{"formula": "ordered In0.5Sc0.5N", "sg": "P3m1", "case": "-1% [1-100] uniaxial strain", "xc": "PBE0", "computed band gap [eV]": 3.17}
{"formula": "Ba2SnPbO6", "sg": "P4/mmm", "xc": "SevenNet-0 (machine-learned potential)", "volume [Å³ per atom]": 15.6}
{"formula": "F6GeK2", "sg": "P-3m1", "case": "+0.5% [0001] uniaxial strain", "xc": "MACE-MPA-0+D3(BJ) (machine-learned potential)", "energy relative to the unstrained cell [meV/atom]": 0.050, "uniaxial stress, positive in tension [GPa]": 0.225}
{"formula": "BCo2LaP", "sg": "Cmcm", "xc": "DFT (PBE)", "volume [Å³ per atom]": 14.3}
{"formula": "GeSi3TaTi3", "sg": "Pmm2", "xc": "DFT (PBEsol)", "longest distance from Si to its first shell of neighbours [Å]": 2.957}
{"formula": "Ag3AsCa3P2", "sg": "P-6", "xc": "DFT (PBEsol)", "volume [Å³ per atom]": 19.6}
{"formula": "lanthanum lutetium oxide LaLuO3", "sg": "P3m1", "case": "+1.5% [11-20] uniaxial strain", "xc": "PET-OMat-S (machine-learned potential)", "remark": "without LO-TO splitting", "top optical phonon [cm⁻¹]": 516}
{"formula": "sodium arsenide Na3As", "sg": "P63/mmc", "xc": "optB86b-vdW", "computed band gap [eV]": 0.16}
{"formula": "platinum nickel germanide Pt2NiGe2", "sg": "Amm2", "case": "2.5 GPa", "xc": "DFT-LDA", "density of states within about 0.2 eV of the Fermi level [states/eV per atom]": 0.424}
{"formula": "intermetallic NbCo2Al", "sg": "P4/mmm", "xc": "r2SCAN meta-GGA", "volume [Å³ per atom]": 13.2}
{"formula": "W5Mo", "sg": "Cmmm", "xc": "PW91", "volume [Å³ per atom]": 16.2}
{"formula": "TaWN2", "sg": "Pmm2", "case": "+3% biaxial strain in the (100) plane", "xc": "rev-vdW-DF2", "computed band gap [eV]": 0.00}